Computed values

Cr23C6 (space group Fm-3m) was studied in DFT-LDA, where its net magnetic moment equals 0.00 μB per atom. Within DFT (PBE), YbAgGe (space group P-62m) is found to have a net magnetic moment of 0.00 μB per atom. Within revTPSS, Ni13Nd3B2 (space group P6/mmm, no. 191) (remark: 4f moments left out) is found to have a net magnetic moment of 0.08 μB per atom. Measurements on Ni13Nd3B2 (phase not stated) find a saturation moment per atom of 0.381 μB (4.2 K, at 9 T). ScGdS3 (space group Pnma, no. 62) was studied in r2SCAN meta-GGA (remark: in its own antiferromagnetic order), where its net magnetic moment equals 0.00 μB per atom. barium chromate(V) (space group R-3m, no. 166) was studied in HSE06 hybrid DFT (remark: in its own antiferromagnetic order), where its net magnetic moment equals 0.00 μB per atom. GaTiCo2 (space group Fm-3m, no. 225) was studied in vdW-DF2, where its net magnetic moment equals 0.25 μB per atom. In experiments on it, the saturation moment per atom is 0.188 μB (L2_1). orthorhombic iron ditelluride was studied in HSE06 hybrid DFT, where its net magnetic moment equals 0.00 μB per atom. olivine lithium nickel phosphate was studied in DFT (PBE) (remark: in its own antiferromagnetic order), where its net magnetic moment equals 0.00 μB per atom.